DFT results

Crystal & Space group & Theory & D$_{calc}$ [g/cm3] & Mean nearest-neighbour distance [Å] & Length of lattice vector a [Å] & Cell length c [Å] & Mean V-site bond distance (CN = 6) [Å] \\
\hline
tetragonal Nb$_{2}$TaVN$_{4}$ & P4/mmm, No. 123 & DFT-PBEsol & 9.740 & 2.105 & 3.063 & 8.609 & 2.144 \\